Within HSE06-D3//r²SCAN+rVV10, adsorbed ClF₃ on hydroxylated bixbyite-type Y₂O₃(111), 3.1 bridging OH/nm² (molecularly adsorbed at 0.52 per nm²) (remark: not checked against measurements; at best metastable, as a reacted form is lower in r2SCAN+rVV10) is found to have an adsorption energy, negative when adsorption is favourable of -2.13 eV.
A C atom (in C8H20N2OTa; bonded to 3 H and C; one of 5 alike) of the adsorbed product of the step O-Ta(NtBu)(NEt2)2* + H2O → O-Ta(NtBu)(NEt2)(OH)* + HNEt2 (earlier: Ta(NtBu)(NEt2)3 binds at O-H and loses NEt2 as HNEt2) on amorphous InGaZnO4 with 6.9 OH per nm² (coverage 0.86 per nm²) was studied in r²SCAN ΔSCF on r²SCAN+rVV10 geometries (remark: not checked against measurements; one small patch, and a learned potential made the glass; the surface is metastable, as it has a lower form; the product may have lower forms), where its core-level C 1s binding-energy shift (relative to C bonded to 3 H and C in gaseous Ta(NtBu)(NEt2)3, C-C 1.53 Å) equals -0.64 eV, its initial-state part of the C 1s shift (relative to C bonded to 3 H and C in gaseous Ta(NtBu)(NEt2)3, C-C 1.53 Å) equals 0.05 eV and its final-state (screening) part of the C 1s shift (relative to C bonded to 3 H and C in gaseous Ta(NtBu)(NEt2)3, C-C 1.53 Å) equals -0.69 eV.
Within hybrid DFT (HSE06), interstitial H in amorphous In-Ga-Mg oxide (In:Ga:Mg = 1:1:1) (154-atom sample no. 2) (remark: a learned potential made the glass; not checked against measurements; the RPA puts such levels lower in energy) is found to have an E_c − E(+1/-1) between the ground-state sites of the two charge states (q = -1: hydride only) of -0.49 eV and an E_C − ε(+1/-1) with each charge state at its lowest-energy site of -0.17 eV.
Within HSEsol, a La(Zr)-F(O) pair in zircon-type ZrSiO₄ (energetically preferred configuration in each charge state) (remark: not checked against measurements) is found to have a ΔV_rel (q = +1, E_F = E_V) of 17.3 Å^3 and a ΔV_rel (q = +1, E_F = E_C) of 21.4 Å^3.